{"compound": "V2RuCoGe2", "space_group": "#31", "method": "DFT (LDA)", "electronic DOS in a window of about ±0.4 eV centered on the Fermi energy [states/eV per atom]": 1.011}
{"compound": "PdNi3Ge2Si2", "space_group": "#6", "system": "v_Si⁰ (6-fold site), 32-atom host supercell", "method": "rev-vdW-DF2", "electronic DOS in a window of about ±0.4 eV centered on the Fermi energy [states/eV per atom]": 0.316}
{"compound": "V2Si3C5", "space_group": "#156", "method": "DFT (PBE)", "electronic DOS in a window of about ±0.4 eV centered on the Fermi energy [states/eV per atom]": 0.392, "spin polarization near E_F [%]": 7.55, "maximum spin magnetic moment on a single atom [Bohr magnetons]": 0.123}
{"compound": "Sc16Al15Au", "space_group": "#225", "method": "DFT (PBE)", "electronic DOS in a window of about ±0.4 eV centered on the Fermi energy [states/eV per atom]": 0.583}
{"compound": "Ta8NbWC10", "space_group": "#10", "method": "LAK", "electronic DOS in a window of about ±0.4 eV centered on the Fermi energy [states/eV per atom]": 0.325}
{"compound": "Si4GeSn3", "space_group": "#3", "system": "v_Si⁰ (site 2 of 3), 32-atom host supercell", "method": "DFT (r2SCAN)", "electronic DOS in a window of about ±0.4 eV centered on the Fermi energy [states/eV per atom]": 0.181}
{"compound": "TiCoNiSi3", "space_group": "#160", "system": "Mo_Ti, -1% biaxial strain in the (0001) plane (indexed on the ordered cell), 1 in 4", "method": "DFT (PBE)", "electronic DOS in a window of about ±0.4 eV centered on the Fermi energy [states/eV per atom]": 0.269}
{"compound": "KFeF3", "space_group": "#140", "system": "O_i⁰, 30-atom host supercell", "method": "DFT (r2SCAN)", "electronic DOS in a window of about ±0.4 eV centered on the Fermi energy [states/eV per atom]": 0.227, "spin polarization near E_F [%]": -100, "total spin moment per cell [Bohr magnetons]": 26, "maximum spin magnetic moment on a single atom [Bohr magnetons]": 3.623}
{"compound": "Se", "space_group": "Pm-3m", "method": "DFT (PBEsol)", "electronic DOS in a window of about ±0.4 eV centered on the Fermi energy [states/eV per atom]": 0.495}
{"compound": "Nb4C3", "space_group": "R-3m", "system": "neutral N interstitial, 28-atom cell", "method": "DFT (PBE)", "electronic DOS in a window of about ±0.4 eV centered on the Fermi energy [states/eV per atom]": 0.323}
{"compound": "Bi2MnAlO6", "space_group": "#146", "method": "DFT (r2SCAN)", "remark": "doubtful", "electronic DOS in a window of about ±0.4 eV centered on the Fermi energy [states/eV per atom]": 0.220, "spin polarization near E_F [%]": 100}
{"compound": "MoAl2", "space_group": "#65", "system": "Cd_Al (site 2 of 3), 1-in-36 replacement", "method": "DFT (LDA)", "electronic DOS in a window of about ±0.4 eV centered on the Fermi energy [states/eV per atom]": 0.670}